AlTi4S8 (R-3m) / r2SCAN meta-GGA / minimum titanium–sulfur bond distance d_min: 2.41 angstrom / minimum aluminum–sulfur bond distance d_min: 2.44 angstrom
Li-Pr-Bi compound Li3PrBi2 (P-3m1) / r2SCAN meta-GGA / minimum lithium–bismuth bond distance d_min: 2.82 angstrom / shortest Li–Li bond length: 2.93 angstrom / minimum praseodymium–bismuth bond distance d_min: 3.33 angstrom
KSrTaS4 (potassium strontium tantalum sulfide) (P21/m) / r²SCAN+rVV10 / minimum tantalum–sulfur bond distance d_min: 2.27 angstrom / minimum strontium–sulfur bond distance d_min: 3.01 angstrom / minimum potassium–sulfur bond distance d_min: 3.19 angstrom
Zr6NiSe2 (zirconium nickel selenide) (P-62m) / r2SCAN meta-GGA / minimum zirconium–nickel bond distance d_min: 2.58 angstrom / minimum zirconium–selenium bond distance d_min: 2.87 angstrom